Simulation summary

r²SCAN+U+rVV10 run on Ti2NaBrCl8 (space group P2_1/m) finished: enthalpy of formation = -1.73 eV atom⁻¹
HSE06 run on BeCP2 (space group I-42d) finished: enthalpy of formation = 0.01 eV atom⁻¹
r2SCAN run on Ni2MnGe3 (space group Pnma) finished: enthalpy of formation = -0.20 eV atom⁻¹
r²SCAN+rVV10 run on ScAsS3 (space group Pnma) finished: enthalpy of formation = -1.15 eV atom⁻¹
PBE0 run on LuMgF5 (space group P21/c) finished: enthalpy of formation = -3.95 eV atom⁻¹
PBEsol run on Ag4Pd4ScLu (space group Amm2) finished: enthalpy of formation = -0.58 eV atom⁻¹
r²SCAN+rVV10 run on AgSbTe2 (space group R3m) finished: enthalpy of formation = -0.04 eV atom⁻¹ [expt.: AgSbTe2 (Fm-3m): formation enthalpy -44.5 kJ/mol (298 K, EMF)]
r2SCAN run on Sc20Zr7N26 (space group R3m) finished: enthalpy of formation = -2.12 eV atom⁻¹
r2SCAN run on ZnHgMgP2 (space group I4_1/acd) finished: enthalpy of formation = -0.28 eV atom⁻¹
r2SCAN run on BSO4F (space group P3) finished: enthalpy of formation = -1.87 eV atom⁻¹
r2SCAN run on tetragonal SnTiO3 finished: enthalpy of formation = -2.46 eV atom⁻¹
r2SCAN run on Bi2TeS2 (space group Pnma) finished: enthalpy of formation = -0.34 eV atom⁻¹
r2SCAN run on FeSn (iron monostannide) (space group P4/mmm) finished: enthalpy of formation = 0.46 eV atom⁻¹
r²SCAN+rVV10 run on InAl4N5 (space group Cmc21) finished: enthalpy of formation = -1.35 eV atom⁻¹
r²SCAN+rVV10 run on NbTi2Te6 (space group P-31m) finished: enthalpy of formation = -0.71 eV atom⁻¹
r2SCAN run on Sc3GeS2 (space group Immm) finished: enthalpy of formation = -1.76 eV atom⁻¹